formula & case & method & remark & quadrupole coupling C_Q of ⁷¹Ga [MHz] \\
\hline
melt-quenched amorphous InGaZnO4 (quench rate 3 K/ps) & Ga atom (bonded to 5 O; 2.67 Å from the defect) at an O vacancy (charge 0; the missing O was bonded to 1 In, 1 Ga and 2 Zn; nearest metals Zn at 1.4 Å, Zn at 1.7 Å, In at 2.3 Å, Ga at 2.7 Å and Ga at 3.1 Å) & HSE06 on r2SCAN geometries & such values missed their lab check; a learned potential made the glass; includes a lasting rearrangement of the glass & 15.7 \\